DFT results

Q: What does r²SCAN give for the (110) surface of Hf5CoZn4 [P4/mmm] (film 4.6 angstroms in thickness)?
A: The work function is 4.15 eV.

Q: What does GGA-PBEsol give for the (101) surface of L10 AuCu (film 19.9 angstroms in thickness)?
A: The work function is 5.11 eV.

Task: estimate the GGA-PBEsol result for the (100) surface of Ca6ZnGa [I4/mmm] (10.5 Å film).
Answer: work function 2.95 eV

Q: What does HSE06 give for a (100) film of BaZn2InSn (about 9 Å thick (on the ordered crystal's own axes), with Tl for the outermost In)?
A: The work function is 3.56 eV.

Task: estimate the GGA-PBEsol result for a film with its surfaces parallel to the (100) planes of YbCuSb2 (around 13 Å in thickness).
Answer: work function 4.01 eV

Task: estimate the HSE06 result for the (10-10) surface of Y3Pd2Zn [P-3m1] (film 8.5 angstroms in thickness).
Answer: work function 3.26 eV

Task: estimate the HSE06 result for the (100) surface of Y2Cu2Ga [Immm] (film 6.2 angstroms in thickness).
Answer: work function 3.51 eV

Task: estimate the r²SCAN result for the (100) surface of Sr2Ca2Mg [I4/mmm] (film 4.2 angstroms in thickness).
Answer: work function 2.81 eV

Task: estimate the r²SCAN result for the (110) surface of RuCuGa2 [P4/mmm] (film 8.8 angstroms in thickness).
Answer: work function 4.72 eV

Task: estimate the N12 result for the (100) surface of Ti2IrSi2 [P4/mbm] (9.1 Å film).
Answer: work function 3.91 eV

Q: What does GGA-PBEsol give for a (110) film of TiV2 (about 9 Å thick)?
A: The work function is 4.69 eV.

Q: What does r²SCAN give for the (010) surface of Sc6GeS5 [C2/m] (film 11.0 angstroms in thickness)?
A: The work function is 2.90 eV.

Task: estimate the LDA result for the (010) surface of Ti5C4O [Immm] (film 8.5 angstroms in thickness).
Answer: work function 3.95 eV

Task: estimate the r²SCAN result for the (10-10) surface of Mg2Ga [P-62m] (film 6.7 angstroms in thickness).
Answer: work function 3.97 eV

Q: What does vdW-DF-cx give for the (001) surface of CaIrGaAl [C2/m] (film 14.2 angstroms in thickness)?
A: The work function is 3.75 eV.

Q: What does r²SCAN give for a film with its surfaces parallel to the (110) planes of Hf2ZnIn (~8 Å thick, outermost In replaced by Ga)?
A: The work function is 3.85 eV.